Computed values

At the transition-state theory with Eckart tunneling on ωB97M-V//ωB97X-D3(BJ) level, the gas-phase reaction Ru(chd)(CO)2 + Si(OH)(CH3)(OSiH3)2 → RuH(OSi(CH3)(OSiH3)2)(chd)(CO)2 (second reactant: a molecular model of a silanol beside a methyl; surface modeled: a low-k organosilicate; chd: 1,3-cyclohexadiene) (remark: not checked against measurements; part of the path wasn't followed, so the barrier may be higher) shows a log10 of the reaction probability per collision (100 °C, high-pressure limit) of -15.9, a log10 of the reaction probability per collision (200 °C, high-pressure limit) of -14.4, a log10 of the reaction probability per collision (300 °C, high-pressure limit) of -13.3 and a log10 of the reaction probability per collision (400 °C, high-pressure limit) of -12.5.
At the ωB97M(2)//PBE0-D3(BJ) level, the gas-phase reaction WO2(OEt)2 → WO2(OEt) + OEt (remark: not checked against measurements) shows a bond dissociation enthalpy at 298 K of 447.6 kJ/mol.